Computed values

Formula, Symmetry, System, Method, Remark, Result
ordered WSi0.75Ge1.25, "Imm2, no. 44", external pressure of 15 GPa, r2SCAN, without LO-TO splitting, ω_max(Γ) 403 cm-1
Bi3Sb3WO12, "R3, no. 146", -, AM05, -, volume 15.2 Å³/atom
Ga2In5P5As2, "R3m, no. 160", external pressure of 2 GPa, HSE06, without LO-TO splitting, ω_max(Γ) 382 cm-1
CaNiCuSi2, I-4m2, -, HSE06, -, volume 15.7 Å³/atom
intermetallic WPt3, "Pm-3m, no. 221", keeping the WNi3 lattice, HISS, -, mean density of states in a window of roughly ±0.2 eV centred on EF 0.951 states/eV per atom; average electron speed at the Fermi level 4.538 10⁵ m/s
intermetallic CdZrNi2, "P4/mmm, no. 123", -, SevenNet-l3i5 (machine-learned potential), -, bulk modulus B 115 GPa
intermetallic La6InAgZn4, "I4/mmm, no. 139", -1.2% strain applied along the [001] axis, HSE12, -, theoretical Eg 0.00 eV
SiN3Cl, "P21/m, no. 11", -, r2SCAN, -, theoretical direct band gap 2.447 eV